{"compound": "PdS", "space_group": "P63mc", "method": "DFT (r2SCAN)", "K0 [GPa]": 89}
{"compound": "BiCrO3", "space_group": "P4mm, tetragonal", "system": "at 6 GPa", "method": "DFT (PBEsol)", "lattice constant a [Å]": 3.797, "lattice constant c [Å]": 3.932, "mass density [g cm⁻³]": 9.051, "average nearest-neighbor distance ⟨dNN⟩ [Å]": 1.994, "average of the 5 shortest interatomic distances from the Cr site [Å]": 1.909, "experiment": "BiCrO3 (perovskite, C2/c) at ambient pressure: density 8.715 g/cm³ (from unit-cell volume)"}
{"compound": "Pb2ZrNbO6", "space_group": "P4mm, tetragonal", "method": "SevenNet-l3i5 (machine-learned potential)", "V/N [Å³ per atom]": 14.6}
{"compound": "SnBiSbSe4", "space_group": "R3m", "system": "-1% uniaxial strain along [0001]", "method": "DFT (r2SCAN)", "V/N [Å³ per atom]": 27.2}